Simulation summary

Compound & Symmetry & Method & Result \\
\hline
intermetallic CoNi4 & R-3m & MEAM (force field) & elastic stiffness coefficient c44 81.18 GPa; VRH Poisson's ratio 0.299; isotropic aggregate V_P 6.037 km s⁻¹; transverse acoustic velocity v_T in polycrystalline form 3.232 km s⁻¹; Debye temperature Θ_D from the average sound velocity 483.9 K \\
Ru3RhPt2 & P3m1 & PET-MAD-S 1.6 (machine-learned potential) & elastic stiffness coefficient c44 65.82 GPa; VRH Poisson's ratio 0.322; isotropic aggregate V_P 5.011 km s⁻¹; transverse acoustic velocity v_T in polycrystalline form 2.570 km s⁻¹; Debye temperature Θ_D from the average sound velocity 353.7 K \\
intermetallic Ca3Cu7ZnAg & R-3m & PET-OMAD-S (machine-learned potential) & elastic stiffness coefficient c44 28.60 GPa; maximum phonon frequency at Γ (simulation cell) 236.5 cm⁻¹; VRH Poisson's ratio 0.327; isotropic aggregate V_P 4.343 km s⁻¹; transverse acoustic velocity v_T in polycrystalline form 2.201 km s⁻¹; Debye temperature Θ_D from the average sound velocity 290.1 K \\
Hf4FePt & P4/mcc & PET-OMat-S (machine-learned potential) & elastic stiffness coefficient c44 28.03 GPa; VRH Poisson's ratio 0.392; isotropic aggregate V_P 3.587 km s⁻¹; transverse acoustic velocity v_T in polycrystalline form 1.511 km s⁻¹; Debye temperature Θ_D from the average sound velocity 190.4 K \\
CaRuCuSi2 (calcium ruthenium copper silicide) & I-4m2 & PET-MAD-S 1.6 (machine-learned potential) & elastic stiffness coefficient c44 70.61 GPa; VRH Poisson's ratio 0.285; isotropic aggregate V_P 5.817 km s⁻¹; transverse acoustic velocity v_T in polycrystalline form 3.188 km s⁻¹; Debye temperature Θ_D from the average sound velocity 418.0 K \\
W2RuNi & I4/mmm & MACE-MPA-0 (machine-learned potential) & elastic stiffness coefficient c44 146.0 GPa; VRH Poisson's ratio 0.330; isotropic aggregate V_P 5.571 km s⁻¹; transverse acoustic velocity v_T in polycrystalline form 2.809 km s⁻¹; Debye temperature Θ_D from the average sound velocity 387.5 K \\
LaTlSSe & R3m & SevenNet-0 (machine-learned potential) & elastic stiffness coefficient c44 13.49 GPa; VRH Poisson's ratio 0.313; isotropic aggregate V_P 3.012 km s⁻¹; transverse acoustic velocity v_T in polycrystalline form 1.572 km s⁻¹; Debye temperature Θ_D from the average sound velocity 166.4 K \\
TaMoN2 & P-6m2 & PET-OMAD-S (machine-learned potential) & elastic stiffness coefficient c44 256.6 GPa; VRH Poisson's ratio 0.247; isotropic aggregate V_P 6.993 km s⁻¹; transverse acoustic velocity v_T in polycrystalline form 4.052 km s⁻¹; Debye temperature Θ_D from the average sound velocity 617.2 K \\
Ag3TeSe3F & R3m & SevenNet-0 (machine-learned potential) & elastic stiffness coefficient c44 3.22 GPa; maximum phonon frequency at Γ (simulation cell) 218.6 cm⁻¹; VRH Poisson's ratio 0.436; isotropic aggregate V_P 2.572 km s⁻¹; transverse acoustic velocity v_T in polycrystalline form 0.866 km s⁻¹; Debye temperature Θ_D from the average sound velocity 97.95 K \\
Ti2Co2In & P4/mbm & SevenNet-0 (machine-learned potential) & elastic stiffness coefficient c44 35.15 GPa; VRH Poisson's ratio 0.383; isotropic aggregate V_P 4.874 km s⁻¹; transverse acoustic velocity v_T in polycrystalline form 2.123 km s⁻¹; Debye temperature Θ_D from the average sound velocity 291.5 K \\
CaFAt & P4/nmm & PET-MAD-S 1.6+D3(BJ) (machine-learned potential) & elastic stiffness coefficient c44 10.38 GPa; VRH Poisson's ratio 0.203 \\
intermetallic NiCu4Al2 & R3m & MACE-MPA-0 (machine-learned potential) & elastic stiffness coefficient c44 48.52 GPa; VRH Poisson's ratio 0.330; isotropic aggregate V_P 5.211 km s⁻¹; transverse acoustic velocity v_T in polycrystalline form 2.626 km s⁻¹; Debye temperature Θ_D from the average sound velocity 376.7 K \\
Sc2Ti2Sn2O (scandium titanium tin oxide) & I4/mmm & MACE-MPA-0 (machine-learned potential) & elastic stiffness coefficient c44 38.74 GPa; VRH Poisson's ratio 0.279; isotropic aggregate V_P 5.398 km s⁻¹; transverse acoustic velocity v_T in polycrystalline form 2.988 km s⁻¹; Debye temperature Θ_D from the average sound velocity 371.2 K \\
PtAl4Si (platinum aluminum silicide) & R-3m & MACE-MPA-0 (machine-learned potential) & elastic stiffness coefficient c44 36.76 GPa; VRH Poisson's ratio 0.334; isotropic aggregate V_P 5.220 km s⁻¹; transverse acoustic velocity v_T in polycrystalline form 2.606 km s⁻¹; Debye temperature Θ_D from the average sound velocity 335.1 K \\
ScCuS2 (scandium copper sulfide) & P3m1 & HSE06 hybrid DFT & elastic stiffness coefficient c44 27.86 GPa; VRH Poisson's ratio 0.304; isotropic aggregate V_P 5.855 km s⁻¹; transverse acoustic velocity v_T in polycrystalline form 3.107 km s⁻¹; Debye temperature Θ_D from the average sound velocity 391.5 K \\
YbPd5 & P6/mmm & SevenNet-0 (machine-learned potential) & elastic stiffness coefficient c44 36.96 GPa; maximum phonon frequency at Γ (simulation cell) 269.7 cm⁻¹; VRH Poisson's ratio 0.346; isotropic aggregate V_P 4.092 km s⁻¹; transverse acoustic velocity v_T in polycrystalline form 1.983 km s⁻¹; Debye temperature Θ_D from the average sound velocity 252.1 K \\